| Formula | Symmetry | Functional | Result |
|---|---|---|---|
| Ti3Cu2O | P4132 | r2SCAN meta-GGA | average QTAIM atomic volume of Ti 10.8 Å3; average QTAIM atomic volume of Cu 16.6 Å3; average QTAIM atomic volume of O 9.7 Å3 |
| Ge2 Ni1 Sc2 | P4/mbm | r2SCAN meta-GGA | average QTAIM atomic volume of Sc 11.6 Å3; average QTAIM atomic volume of Ni 18.0 Å3; average QTAIM atomic volume of Ge 21.4 Å3 |
| F2 In1 | C2/c | r2SCAN meta-GGA | average QTAIM atomic volume of In 19.4 Å3; average QTAIM atomic volume of F 15.0 Å3 |
| F6 Mn1 Sn1 Zn1 | P-31c | r2SCAN+U | average QTAIM atomic volume of Zn 8.6 Å3; average QTAIM atomic volume of Mn 10.1 Å3; average QTAIM atomic volume of Sn 20.2 Å3; average QTAIM atomic volume of F 15.3 Å3 |
| Ba1 Cs2 O7 Pu2 | I4/mmm | r2SCAN+U | average QTAIM atomic volume of Cs 34.2 Å3; average QTAIM atomic volume of Ba 23.1 Å3; average QTAIM atomic volume of Pu 14.7 Å3; average QTAIM atomic volume of O 15.0 Å3 |
| C6 Mn21 Nb2 | Fm-3m | r2SCAN meta-GGA | average QTAIM atomic volume of Nb 14.2 Å3; average QTAIM atomic volume of Mn 10.9 Å3; average QTAIM atomic volume of C 9.8 Å3 |
| Ba3 Zn1 | Cmcm | r2SCAN+rVV10 | average QTAIM atomic volume of Ba 47.1 Å3; average QTAIM atomic volume of Zn 48.9 Å3 |
| Ba6 Ga3 Zn1 | P2_1/m | r2SCAN meta-GGA | average QTAIM atomic volume of Ba 33.7 Å3; average QTAIM atomic volume of Zn 42.2 Å3; average QTAIM atomic volume of Ga 41.3 Å3 |